First-principles data

[SOGGA] La2Ir2Pt2P3 (I-4m2), (100) surface, 4.1 Å film: density of states within about 0.2 eV of the Fermi level = 0.652 states/eV per atom
[r2SCAN] orthorhombic BNiTa (Cmcm): density of states within about 0.2 eV of the Fermi level = 0.317 states/eV per atom
[MS1] half-Heusler BiCePt(110) slab, 9.6 Å film: density of states within about 0.2 eV of the Fermi level = 1.149 states/eV per atom, spin polarisation near the Fermi level = 92.77 %, largest spin moment on one atom = 0.917 μB
[r²SCAN+rVV10] CoNiCu3 (R3m), (11-20) surface, 7.4 Å film: density of states within about 0.2 eV of the Fermi level = 0.592 states/eV per atom, spin polarisation near the Fermi level = -31.65 %, largest spin moment on one atom = 2.070 μB
[PBEsol] trigonal C2Ga2TaTi3(11-20) slab (P3m1), 4.6 Å film: density of states within about 0.2 eV of the Fermi level = 0.750 states/eV per atom
[r2SCAN] tetragonal As5HfLa4(100) slab (I4), 18.8 Å film (remark: doubtful): density of states within about 0.2 eV of the Fermi level = 0.294 states/eV per atom
[rev-vdW-DF2] tetragonal C2CaRhRu(100) slab (I-4m2), 7.4 Å film: density of states within about 0.2 eV of the Fermi level = 0.331 states/eV per atom
[BEEF-vdW] Pt4NiAg (P4/mmm), (110) surface, 7.8 Å film: density of states within about 0.2 eV of the Fermi level = 1.333 states/eV per atom, spin polarisation near the Fermi level = -28.28 %, largest spin moment on one atom = 0.793 μB
[MS1] tetragonal La2Mg3Sr(101) slab (P4/mmm), 15.1 Å film: density of states within about 0.2 eV of the Fermi level = 1.024 states/eV per atom
[PBEsol] cubic MgNi2Sb(110) slab (Fm-3m), 4.3 Å film (remark: doubtful): density of states within about 0.2 eV of the Fermi level = 0.671 states/eV per atom
[HSE06] cubic RhSnZn(110) slab (F-43m), 8.6 Å film: density of states within about 0.2 eV of the Fermi level = 0.409 states/eV per atom
[HSE12] hexagonal PtSc6Te2(10-10) slab (P-62m), 6.7 Å film: density of states within about 0.2 eV of the Fermi level = 0.565 states/eV per atom
[WC] cubic In2NY6(111) slab (Fm-3m), 22.1 Å film: density of states within about 0.2 eV of the Fermi level = 0.882 states/eV per atom
[WC] orthorhombic Ba3Ge2In2(100) slab (Immm), 11.2 Å film: density of states within about 0.2 eV of the Fermi level = 0.996 states/eV per atom
[HSE12] MgZrSn (P4/nmm): density of states within about 0.2 eV of the Fermi level = 0.338 states/eV per atom
[TM] cubic Rh2ScZr (Fm-3m): density of states within about 0.2 eV of the Fermi level = 0.800 states/eV per atom, mean Fermi velocity = 4.073 10⁵ m/s
[vdW-DF3-opt1] trigonal Ni2RhTe6(10-10) slab (P-31m), 17.5 Å film: density of states within about 0.2 eV of the Fermi level = 0.561 states/eV per atom
[r2SCAN] orthorhombic Ga2SrZn(001) slab (Cmcm), 10.1 Å film: density of states within about 0.2 eV of the Fermi level = 0.640 states/eV per atom
[r2SCAN] triclinic MoTi5(001) slab (P-1), 6.6 Å film: density of states within about 0.2 eV of the Fermi level = 1.799 states/eV per atom
[LDA] trigonal Eu2O2S (P-3m1): density of states within about 0.2 eV of the Fermi level = 1.976 states/eV per atom, spin polarisation near the Fermi level = 100 %, largest spin moment on one atom = 6.087 μB
[v2-sregTM] cubic MoV(110) slab (Fd-3m), 12.9 Å film: density of states within about 0.2 eV of the Fermi level = 0.990 states/eV per atom
[HISS+SOC] CuGaGe (F-43m), (110) surface, 8.2 Å film: density of states within about 0.2 eV of the Fermi level = 0.220 states/eV per atom
[r2SCAN] orthorhombic InSn(001) slab (Pmmn), 13.4 Å film: density of states within about 0.2 eV of the Fermi level = 0.394 states/eV per atom
[LDA] tetragonal Mn2VZn(110) slab (P4/mmm), 8.2 Å film (remark: doubtful): density of states within about 0.2 eV of the Fermi level = 0.891 states/eV per atom, spin polarisation near the Fermi level = -27.74 %, largest spin moment on one atom = 2.456 μB
[r²SCAN-L] tetragonal CoRhTaZn (I-4m2): density of states within about 0.2 eV of the Fermi level = 0.361 states/eV per atom, mean Fermi velocity = 5.205 10⁵ m/s
[HISS] monoclinic C5Nb2Ti3(100) slab (C2/m), 17.8 Å film: density of states within about 0.2 eV of the Fermi level = 0.197 states/eV per atom
[PBEsol] AuBaGe, (11-20)-cut slab, about 9 Å thick (on the ordered crystal's own axes), with La for the outermost Ba: density of states within about 0.2 eV of the Fermi level = 0.805 states/eV per atom
[optB88-vdW] Au4Ag3Al (P4/mmm): density of states within about 0.2 eV of the Fermi level = 0.273 states/eV per atom
[r²SCAN+SOC] BaZn2AsSb (P4/nmm): density of states within about 0.2 eV of the Fermi level = 0.241 states/eV per atom
[r²SCAN+SOC] tetragonal Ga3NbZr4(101) slab (I4/mcm), 11.7 Å film: density of states within about 0.2 eV of the Fermi level = 0.999 states/eV per atom
[r²SCAN+D3(BJ)+SOC] Ca3Mg2In3 (Immm), (100) surface, 11.7 Å film: density of states within about 0.2 eV of the Fermi level = 0.574 states/eV per atom
[r²SCAN+D3(BJ)-ATM] tetragonal Ca2In2NSr2(110) slab (I41/amd), 7.3 Å film: density of states within about 0.2 eV of the Fermi level = 0.472 states/eV per atom